Simulation summary

* Si substituting for Ti at the coincidence interface of C54 TiSi2(001) with Ru(0001), one antisite atom per 0.79 nm², matched at 1:3 surface cells, rotated by 29.9°, Ru strained by 2% and 1.4%, with a the shortest axis and c the longest: r2SCAN (remark: not checked against measurements; an idealized interface, with no sites tried inside the Ru; the conductor would break within itself first) free-surface segregation energy from a substitutional site in bulk TiSi2 (negative if bound) (antisite atom on the Ru fracture surface) -4.35 eV
* Ti substituting for Si at the coincidence interface of C54 TiSi2(001) with Si-terminated 3C-SiC(111), one antisite atom per 0.59 nm², matched at 3:7 surface cells, rotated by 10.7°, SiC strained by 1.6% and 1%, with a the shortest axis and c the longest: r2SCAN (remark: not checked against measurements; an idealized interface, with no sites tried inside the SiC) fracture-surface segregation energy of an antisite atom in TiSi2, from a bulk substitutional site to the TiSi2 fracture surface, negative if bound -1.67 eV